Calculated properties

| Compound | Symmetry | Functional | Remark | Configurational energy relative to the ordered P-6m2 structure containing 21% unlike pairs [meV/atom] |
|---|---|---|---|---|
| W4Mo3N7 | P3m1 | revTPSS | doubtful: it includes the strain energy of another functional's geometry | 5.916 |